DFT results

Si(001)-(2×1) with all other surface sites capped by Br, reaction SiH2Cl2(g) → SiH2Cl* + Cl* (dissociative adsorption) at the two atoms of one dimer (bare Si and bare Si), periodic surface cell, 2.36 nm²; HSE06-D3(BJ)//r2SCAN+rVV10 with a ωB97M-V cluster correction (remark: r2SCAN+rVV10 missed its lab check on barriers); activation energy from the adsorbed state 0.28 eV; saddle-point energy relative to the separated reactants -0.55 eV; reverse barrier 1.73 eV; overall reaction barrier, maximum energy rise from any state to a subsequent state 0.28 eV
*CHC + *O → *C2 + *OH on Mo(321); optB88-vdW//rev-vdW-DF2 (remark: not checked against measurements); energy of reaction with all species adsorbed separately 0.54 eV